Simulation summary

LiFeSSe(112̄0) slab (P3m1, No. 156), thickness t = 7.0 Å by r²SCAN (remark: doubtful) → N(E) within ~0.2 eV of EF 0.659 states/eV per atom
Ir₂GeSi (P2₁, No. 4) by GGA-PBE (remark: doubtful) → N(E) within ~0.2 eV of EF 0.121 states/eV per atom